Crystal; Space group; Case; Method; Result
MnPdCo5Ni; Amm2; -; PBEsol; "density of electronic states g(E) within roughly 0.4 eV on either side of the Fermi level 1.321 states/eV per atom; spin polarization P close to the Fermi level -25.18 %; maximum local spin moment 2.634 μ_B; formation energy referenced to the P6̄m2 phases of MnPdNi₆ and MnPdCo₆ -0.046 meV/atom"
PdNi₂Si₄; R3̄m, rhombohedral; (112̄0) surface plane, film thickness 9.1 Å; HSE06; calculated energy gap 0.00 eV